Computed values

We ran GGA-PBEsol on Co₃In₂S₂ (R3̄m) (+2.25% shear strain between [0001] and [11-20]) and found that its mean nearest-neighbour distance is 2.279 Å, its minimum first-shell coordination distance d_min of In is 2.620 Å and its maximum first-shell bond length around indium is 2.719 Å. We ran LDA on an ultrathin sheet of InSbSe₃ and found that its harmonic mean of the directional hole effective masses is 0.325 m_e. We ran PET-OMAD-S+D3(BJ) (machine-learned potential) on rhombohedral double perovskite Ba₂BiTaO₆ (+2.4% biaxial strain in the (10-10) plane) (remark: doubtful: the cells may differ in a second way, such as a distortion that only some of them made, so their differences needn't come from the stated change) and found that its energy relative to the unstrained structure is 5.190 meV per atom and its mean in-plane stress σ∥ (positive = tensile) is 3.519 GPa. When ReMoO6 (Pmm2) (-4.5% uniaxial strain along [010], other dimensions held) is calculated with GGA-PBE, the mean density of states in a window of roughly ±0.2 eV centred on EF is 0.153 states/eV per atom. When Mg₃Ru₂ (P4₁32) is calculated with SCAN, the mean density of states in a window of roughly ±0.4 eV centred on EF is 0.463 states/eV per atom. When TiHfCN (P4/mmm) (+0.8% uniaxial strain along [001]) is calculated with GGA-PBEsol, the a is 3.148 Å, the unit-cell parameter c is 4.405 Å, the D_calc is 9.604 g/cm^3, the mean nearest-neighbour distance is 2.202 Å, the minimum first-shell coordination distance d_min of Hf is 2.202 Å and the maximum first-shell bond length around hafnium is 2.226 Å. We ran GGA-PBE on FePtNi₆ (Fm3̄m) (+2% biaxial strain in the (111) plane) and found that its magnetic moment is 0.87 μB/atom. When Ti4Si3Ge (P2/m) is calculated with GGA-PBEsol, the V/N is 14.7 Å^3/atom. When cubic diamond (C) is calculated with PBEsol+SOC, the computed band gap is 4.02 eV. In the lab, it shows a band gap of 5.47 eV (diamond II). We ran PBE0 on NaIF₂ (R3̄m) and found that its computed Eg (direct) is 4.917 eV. We ran HSE06@PBE on a sheet of GeBi2Te4 and found that its computed band gap is 0.73 eV. We ran r²SCAN on sinoite (Si₂N₂O) (-2.4% biaxial strain in the (001) plane) and found that its effective mass of electrons is 0.46 m_e. When EuGaO₃ (C2/m) (+0.8% uniaxial strain along [100]) is calculated with GGA-PBEsol, the V/N is 13.8 Å^3/atom. We ran r²SCAN on Ru₅Rh (P6̄m2) and found that its computed band gap is 0.00 eV. When NbTiO4 (P4/mmm) is calculated with MACE-MPA-0 (machine-learned potential), the V/N is 10.2 Å^3/atom. When Ta₄HfC₅ (C2/m) is calculated with PET-OMAD-S (machine-learned potential), the lowest ω_opt(Γ) (< 0 if imaginary) is 92.97 1/cm. When ReGe₂ (I4/mmm) is calculated with PET-MAD-S 1.6 (machine-learned potential) (remark: without LO-TO splitting), the maximum zone-center phonon frequency (no LO-TO splitting) is 244 1/cm. We ran PBE+D3(BJ) on W4S3Se5 (P3m1) and found that its V/N is 18.9 Å^3/atom. When InAl₂N₃ (Cm) is calculated with GGA-PBE, the effective mass of electrons is 0.21 m_e. When chalcostibite-type CuSbSe₂ (+2.4% biaxial strain in the (010) plane) is calculated with GGA-PBE, the energy relative to the unstrained structure is 5.608 meV per atom and the mean in-plane stress σ∥ (positive = tensile) is 1.487 GPa. We ran GGA-PBE on hcp Re (P6₃/mmc) (+3% biaxial strain in the (11-20) plane) (remark: doubtful) and found that its Fermi-surface average of vF is 4.877 10⁵ m/s. We ran LDA on Mn₂FePtNi₁₂ (Pmmm) and found that its computed band gap is 0.00 eV. We ran GGA-PBE on NbTaS₂Se₂ (P3m1) (-1.5% biaxial strain in the (0001) plane) and found that its mean density of states in a window of roughly ±0.2 eV centred on EF is 0.817 states/eV per atom. When LaLuO₃ (P2₁/m) is calculated with r²SCAN, the formation energy is -3.85 eV atom⁻¹. When In₂Sn (Fm3̄m) (on the lattice of Mg2Sn) is calculated with GGA-PBEsol, the mean nearest-neighbour distance is 2.916 Å and the mean distance d_avg of the 4 nearest atoms from the In site is 2.916 Å. When Pt₂RuNiSi₄ (Pm) is calculated with r²SCAN, the magnetic moment is 0.05 μB/atom. We ran GGA-PBE on Ti₆AlN₇ (C2/m) and found that its V/N is 9.4 Å^3/atom. We ran PBE+U on Co₃Cr₄O₆F₆ (I4̄3m) and found that its formation energy is -1.92 eV atom⁻¹. When Zr₂Ge₂TeO (P4mm) (at 2.5 GPa) is calculated with GGA-PBE, the V/N is 18.5 Å^3/atom. We ran GGA-PBEsol on ThVB₄ (Cmmm) and found that its lowest ω_opt(Γ) (< 0 if imaginary) is 139.2 1/cm. When klockmannite CuSe (P63/mmc) (+1% uniaxial strain along [0001]) is calculated with GGA-PBEsol, the a is 3.963 Å, the unit-cell parameter c is 17.38 Å, the D_calc is 6.008 g/cm^3, the mean nearest-neighbour distance is 2.353 Å, the minimum first-shell coordination distance d_min of Cu is 2.288 Å and the maximum first-shell bond length around copper is 2.459 Å. Measurements on unstrained CuSe (klockmannite, P63/mmc) find a = 3.93, c = 17.22 Å and a density of 5.99 g/cm³ (natural mineral). We ran GW (G0W0 from PBE) on ZnTe (-1% biaxial strain in the (110) plane) and found that its computed band gap is 1.98 eV. In experiments on unstrained ZnTe (F-43m), the band gap is 2.3 eV (300 K).